Simulation summary

tetragonal Nb-Ru-Ni-Al compound NbRu5NiAl5 in I-4m2, #119, neutral nitrogen interstitial defect, 24-atom host supercell, chemical potentials taken from the elemental phases by DFT (r2SCAN) => energy of formation 1.3 eV